Computed values

According to transition-state theory on optB88-vdW//r²SCAN+rVV10 (no better than guessing on published processes), the initial uptake of RuO4 after the inhibitor 3-hexyne (100 Pa; a layer with a one-molecule gap in each cell wherever it stays) on Cu(111) (bare) versus SiOCH, represented by methylated amorphous SiO2 with 2.8 Si–CH3 and 1.4 OH per nm² (precursor partial pressure 10 Pa) (remark: r2SCAN+rVV10 missed its lab check on sticking probabilities; first steps on ideal surfaces, not a film's selectivity; one patch of a glass that a learned potential made; the slab may have a lower form; this approach missed its lab check on selectivity; uptake on Cu(111) may be too high; uptake on SiOCH may be too low) has a log10[uptake rate on Cu(111) / uptake rate on SiOCH] at 150 °C of 12.0, a log10[uptake rate on Cu(111) / uptake rate on SiOCH] at 250 °C of 10.5 and a log10[uptake rate on Cu(111) / uptake rate on SiOCH] at 350 °C of 9.5.